Simulation summary

BiScTe3 (R3m), Pb on Bi's site, in the growth that favours it most by r2SCAN+rVV10 with HSE06 band edges -> ΔE$_f$(q = 0) with the Fermi energy at the VBM 0.21 eV, ΔE$_f$(q = -1) with the Fermi energy at the VBM 0.21 eV
Sm3Au3Bi4 (I-43d), O on Bi's site, in the growth that favours it most by r2SCAN+rVV10 with HSE06 band edges (remark: further charges may be stable) -> ΔE$_f$(q = +1) with the Fermi energy at the VBM 3.65 eV, ΔE$_f$(q = 0) with the Fermi energy at the VBM 3.99 eV, ΔE$_f$(q = -1) with the Fermi energy at the VBM 4.22 eV, ΔE$_f$(q = -2) with the Fermi energy at the VBM 4.82 eV, ΔE$_f$(q = -3) with the Fermi energy at the VBM 5.50 eV
CoGeTe (Pbca), Te-site F (F$_{Te}$), growth conditions giving the lowest defect formation energy by r2SCAN with HSE06 band edges -> ΔE$_f$(q = +1) with the Fermi energy at the VBM 2.03 eV, ΔE$_f$(q = 0) with the Fermi energy at the VBM 2.25 eV, ΔE$_f$(q = -1) with the Fermi energy at the VBM 3.22 eV
SrIn$_2$Se$_4$ (Fddd), Se on the In site (Se$_{In}$), 32h site at (0.09, 0.0, 0.95), under the most favorable growth conditions for the defect by r2SCAN+rVV10 with HSE06 band edges (remark: further charges may be stable) -> ΔE$_f$(q = -3) with the Fermi energy at the VBM 6.99 eV
brannerite-type ZnV2O6 (C2/m), V vacancy, in the growth that favours it most by r2SCAN with HSE06 band edges (remark: further charges may be stable) -> ΔE$_f$(q = +1) with the Fermi energy at the VBM 4.39 eV, ΔE$_f$(q = 0) with the Fermi energy at the VBM 5.65 eV, ΔE$_f$(q = -1) with the Fermi energy at the VBM 7.10 eV, ΔE$_f$(q = -2) with the Fermi energy at the VBM 9.91 eV, ΔE$_f$(q = -3) with the Fermi energy at the VBM 12.91 eV, ΔE$_f$(q = -4) with the Fermi energy at the VBM 14.87 eV
BaAu$_2$P$_4$ (Fddd), P-site Si (Si$_{P}$), growth conditions giving the lowest defect formation energy by r2SCAN with HSE06 band edges -> ΔE$_f$(q = +1) with the Fermi energy at the VBM 1.33 eV, ΔE$_f$(q = 0) with the Fermi energy at the VBM 1.17 eV, ΔE$_f$(q = -1) with the Fermi energy at the VBM 1.44 eV
CaTa$_2$O(P$_4$O$_{13}$)(P$_2$O$_7$) (C2/m), O monovacancy (V$_{O}$), 4i site, fractional coordinates 0.28, 0, 0.46, growth regime where this defect forms most readily by r2SCAN with HSE06 band edges (remark: further charges may be stable) -> ΔE$_f$(q = +2) with the Fermi energy at the VBM -4.74 eV, ΔE$_f$(q = +1) with the Fermi energy at the VBM -1.16 eV
Mg$_5$CdS$_6$ (C2/m), S-site F (F$_{S}$), 4i site, fractional coordinates 0.24, 0, 0.76, growth regime where this defect forms most readily by r2SCAN with HSE06 band edges -> ΔE$_f$(q = +1) with the Fermi energy at the VBM -0.65 eV, ΔE$_f$(q = -1) with the Fermi energy at the VBM 4.84 eV